Simulation summary

the fourth transition state in the aqueous cleavage of the Ti-O bond of Ti(OH)3-OTi(OH)3 (a cluster model of TiO2) by H2O2 (keeping its O-O bond) (3 further explicit waters, etchant at 1 mol/L, a path on which the metal first binds the new group; at this point: Ti-O breaks) was studied in ωB97M-V/SMD//B3LYP-D4, where its Wiberg bond index of the Ti–O bond to the leaving group equals 0.08, its intrinsic atomic orbital partial charge on the central titanium atom equals 1.44 e and its IAO atomic charge on the departing O atom equals -0.70 e. the second intermediate in the aqueous cleavage of the Ti-O bond of Ti(OH)3-OTi(OH)3 (a cluster model of TiO2) by H3PO4 (1 further explicit water, etchant at 1 mol/L, a path on which the metal first binds the new group; at this point: with the bond whole and a new group other than water on the metal) was studied in ωB97M-V/SMD//B3LYP-D4, where its Wiberg bond index of the Ti–O bond to the leaving group equals 0.49, its intrinsic atomic orbital partial charge on the central titanium atom equals 1.43 e and its IAO atomic charge on the departing O atom equals -0.80 e.